According to MACE-MPA-0+D3(BJ) (machine-learned potential), a sheet of AsSeCl in P21/m (2 layers) has a cleaving energy of 0.26 J/m2.
At the r²SCAN+rVV10 level, Ca2Cu3Zn in #194 shows a density of states within about 0.4 eV of the Fermi energy of 0.521 states/eV per atom.
According to r²SCAN+D3(BJ), the (010) surface of Ta3O7F in Cmmm (16.0 Å film) has a theoretical Eg of 2.80 eV.
According to r2SCAN, Cu_i⁰ in SrCaPb2Te4 in #10 (periodic cell with 32 atoms) has a largest displacement magnitude among host-lattice atoms of 0.267 angstrom.
At the r2SCAN level, RbAgS3 (0 0 1) in #15 (14.0 Å slab) shows an E_surf of 0.14 J/m2.
According to r2SCAN, the (100) surface of LaPdSb2 in P4/nmm (4.5 Å film) (remark: doubtful) has a density of states within about 0.2 eV of the Fermi energy of 0.490 states/eV per atom.
At the PBEsol level, v_Ni⁰ in Ta2V3Ni in #166 (24-atom simulation cell, with respect to the elemental phases) shows a formation energy E_f of 3.29 eV.
At the HISS level, the (11-20) surface of Cd2Zn3S2Te3 in R3m (6.3 Å film) shows a theoretical Eg (direct) of 2.845 eV.
At the r2SCAN level, Ag_Sn in Ruddlesden-Popper Ba2SnO4 in #139 (1 in every 5 substituted) shows a total magnetic moment per cell of 1 μ_B and a maximum site-projected spin moment of 0.331 μ_B.
According to BEEF-vdW, a (100) film of Mn2Pt5Zn (about 8 Å thick ({110} on the underlying cubic axes)) has an electron work function of 4.86 eV.
According to optB88-vdW, La5PSe4 (1 0 0) in #139 (8.5 Å slab) (remark: doubtful: it includes the strain energy of another functional's geometry) has an E_surf of 1.11 J/m2.
At the r2SCAN level, Cd5HgS5Se in #6 shows an electron band mass of 0.11 m_0.
At the HSE06 level, V_Zn⁰ (next to 1 Se and 3 Te) in HgZn5Se2Te4 in #143 (periodic cell with 36 atoms) shows a theoretical largest energy gap near the Fermi level of 1.328 eV and a theoretical electronic gap between occupied and empty levels of 0.000 eV.
At the optB88-vdW level, V_In⁰ in Sr5Ag2In in #69 (32-atom simulation cell, with respect to the elemental phases) (remark: doubtful: it includes the strain energy of another functional's geometry) shows a formation energy E_f of 1.70 eV.
At the r2SCAN level, LaZnAsN (11-20) in #160 (4.0 Å slab) shows a mean NN distance of 2.084 angstrom, a distance between the top and bottom atomic planes of the slab of 2.491 angstrom and a smallest interatomic separation of 1.885 angstrom.
At the PBEsol level, Au3Sn2Bi in #11 (remark: without LO-TO splitting) shows a highest Γ-point phonon frequency of 142 cm-1.
At the r²SCAN+SOC level, Si_In (next to 1 As and 5 Sb) in In7As3Sb4 in #12 (1 in every 21 substituted) (remark: doubtful: it includes the strain energy of another functional's geometry) shows a ΔE_sub of 0.85 eV.
According to OFR2, a neutral Mo-on-Nb antisite (site 1 of 2) in Nb2MoVS8 in Pmm2 (24-atom cell, from the pure elements) (remark: doubtful: it includes the strain energy of another functional's geometry) has a formation energy E_f of 0.56 eV.
At the r2SCAN level, Ga6SbAs5 (10-10) in #157 (12.1 Å slab) shows a conduction band minimum below the vacuum level of 3.84 eV.
At the PBEsol level, BaSr5Pd4Cd4 in #5 (remark: doubtful: it relaxed to a cell whose proportions differ from the given one's by over 8%) shows a volume of 28.4 Å³ per atom.
At the PET-MAD-S 1.6 (machine-learned potential) level, F_i⁰ in Ag2HgSe2 in #12 (35-atom simulation cell, with respect to the elemental phases) shows a formation energy E_f of -2.15 eV.
According to PBEsol, Ru3Co3Ni2Al4 in #10 has an a of 6.368 angstrom, a length of lattice vector b of 2.906 angstrom, a unit-cell parameter c of 8.090 angstrom and a β angle of the conventional unit cell of 107.5 deg.
At the GAM level, Ba4GeBr4 (1 1 0) in #12 (13.5 Å slab) shows an ionization energy of 2.92 eV.
According to HISS, Cs2NaTiF6 (1 1 0) in #225 (12.3 Å slab) has a theoretical Eg of 3.99 eV.
According to r2SCAN, WTe2 in P-6m2 has a theoretical Eg (direct) of 1.095 eV.
According to PBEsol, MgV2O6 (0 0 1) in #15 (5.4 Å slab) has an ionization energy of 7.39 eV.
At the PBEsol level, HCuOF in #14 shows a maximum site-projected spin moment of 0.594 μ_B.
At the LDA level, V_Au⁰ (11-fold site) in Au4AgCu2 in #55 (28-atom simulation cell, with respect to the elemental phases) (remark: doubtful: it includes the strain energy of another functional's geometry) shows a formation energy E_f of 1.88 eV.
At the MACE-MPA-0 (machine-learned potential) level, V_Ga⁰ (site 2 of 3) in InGa2As3 in #25 (24-atom simulation cell, with respect to the elemental phases) shows a formation energy E_f of 2.27 eV.
At the r2SCAN level, a neutral Zn vacancy (site 3 of 3) in ZrPt6Zn5 in C2/m (36-atom cell) shows an average outward relaxation of the first-neighbor shell around the defect of -0.033 angstrom and a largest displacement magnitude among host-lattice atoms of 0.128 angstrom.
At the WC level, Cs3RbNa2As2 (11-20) in #156 (13.5 Å slab) (remark: doubtful: it includes the strain energy of another functional's geometry) shows an E_surf of 0.36 J/m2.
According to HISS, Pt2Pd2Ni5 in #12 (remark: doubtful: the cells may be in different spin or electronic states, so their differences needn't come from the stated change) has a density of states within about 0.2 eV of the Fermi energy of 0.247 states/eV per atom, a spin polarization near the Fermi level of -16.45 % and a maximum site-projected spin moment of 1.219 μ_B.